## tetragonal Ru2CrGe (ruthenium chromium germanide) [P4/mmm]
r²SCAN results
4d-projected electron count per Ru site in the occupied bands: 7.5
mean energy of the filled ruthenium 4d states measured from the Fermi level: -2.79 eV
3d-projected electron count per Cr site in the occupied bands: 4.8
mean energy of the filled chromium 3d states measured from the Fermi level: -2.30 eV
4s-projected electron count per Ge site in the occupied bands: 1.3
mean energy of the filled germanium 4s states measured from the Fermi level: -9.92 eV